DFT results

Compound  Space group  Method  Density of states within about 0.2 eV of the Fermi energy [states/eV per atom]
Ba3Ga2Ge2  #71  OFR2  0.372